Computed values

compound, space group, case, theory, remark, result
monoclinic Ga2B2N3As, Cm, -, PET-OMat-S (machine-learned potential), -, average volume per atom 11 Å^3/atom
Cr3Si-type V3Ge, -, "uniaxially strained by +2.4% along [110], zero transverse strain", PBEsol, -, "N(E) within ~0.2 eV of E_F 1.504 states/eV per atom; E_strain 5.221 meV atom⁻¹; σ (uniaxial, tension positive) 6.136 GPa"
MgCd2ZnSe4, Pmm2, -, r2SCAN, -, softest optical mode frequency at q = 0 (negative if unstable) 42.01 1/cm; directionally averaged lattice thermal conductivity κ_L at 300 K 6.156 W/(m·K); average lattice thermal conductivity of the isotopically pure crystal at 300 K 6.313 W/(m·K)
tetragonal CoNiZn2, P4/mmm, -, PBEsol, -, single-crystal elastic constant C12 122.0 GPa; single-crystal elastic constant C13 155.2 GPa; single-crystal elastic constant C33 165.1 GPa; single-crystal elastic constant C44 118.3 GPa; maximum atom-resolved spin moment 1.044 μB; Hill-averaged Poisson ratio 0.350
monoclinic HgGaAlTe2Se2, C2, -, PBEsol, doubtful, total (electronic + ionic) dielectric constant 14
hexagonal NaGaSn, P63/mmc, -, PBEsol, -, softest optical mode frequency at q = 0 (negative if unstable) -70.94 1/cm
rhombohedral Cd3HgSe4, R3m, -, mBEEF, -, average volume per atom 29 Å^3/atom
PbZnS2, Pmn21, on the lattice of HgZnS2, HSE06, "doubtful: a control may not isolate what it is meant to, or may not be quite as described", theoretical E_g (direct) 2.126 eV